Computed values

Sn₂Hg₂AgCu₃Te₈ in C2 by DFT (PBEsol) -> density 6.717 g/cm³, mean distance to the nearest neighbour 2.621 Å, lattice constant a 8.850 Å, lattice constant b 12.32 Å, lattice constant c 8.875 Å, β of the conventional cell 90.02 °
Cu3Au-type SnNi₃, Na_{Sn}, 1 of 8 replaced by DFT (PBEsol) -> density of states within about 0.4 eV of the Fermi level 1.023 states/eV per atom, spin polarisation near the Fermi level -4.33 %, largest spin moment on one atom 0.043 μB